Calculated properties

| crystal | case | method | remark | ¹⁷O quadrupolar coupling constant C_Q [MHz] |
|---|---|---|---|---|
| low-density non-crystalline InGaZnO₄ (mass density 5.24 g/cm³) | O atom (bonded to 1 In and 2 Ga at 1.84 to 2.30 Å), defect-free, quenched sample 8 | LAK on r²SCAN geometries | such values missed their lab check; a learned potential made the glass | 4.58 |